DFT results

AlB<sub>2</sub> (space group #191) (uniaxial strain ε = -1% along [0001]) was studied in MACE-MPA-0 (machine-learned potential), where its minimum optical phonon frequency ω<sub>min</sub> at the Γ point (imaginary modes negative) equals 247.4 1/cm.
Within DFT-PBEsol, Pb<sub>3</sub>Zn<sub>2</sub>Te<sub>5</sub> (space group #119) (constrained to the Hg<sub>3</sub>Zn<sub>2</sub>Te<sub>5</sub> lattice) is found to have a minimum optical phonon frequency ω<sub>min</sub> at the Γ point (imaginary modes negative) of -55.52 1/cm.
Within DFT-r2SCAN, CaZnCl4 (space group I41/a) (remark: doubtful) is found to have a m<sub>h</sub>* (harmonic average over directions) of 1.689 m_e.
MgZnZr6O2 (space group Fm-3m) was studied in MACE-MPA-0 (machine-learned potential), where its Debye temperature derived from elastic moduli equals 379.6 K.